First-principles data

At the r2SCAN+rVV10 level, a surface Ru atom (bonded to 6 Al and 4 Ru, and to O and Mo of the adsorbate; level with the adsorbate-free surface's top heavy atom) beside intact adsorbed MoO2Cl2 on clean RuAl(110) (areal coverage of 1.00 per square nanometer) (remark: partly dissociated, with a bond stretched by over 18%; at best metastable, as a reacted form is lower) shows a smallest bond length d(Ru–Al) of 2.58 Å, a longest Ru-Al bond distance of 2.67 Å, a smallest bond length d(Ru–Ru) of 2.89 Å, a max. Ru-Ru bond distance of 2.98 Å, a distance from surface Ru to the bonded O atom of the adsorbate of 2.10 Å and a distance from surface Ru to the bonded Mo atom of the adsorbate of 2.50 Å.